According to HSE06, Ba$_2$Ge$_2$Te$_5$ (space group Pna2$_1$, #33) has a net spin moment of 0.00 μ_B/atom.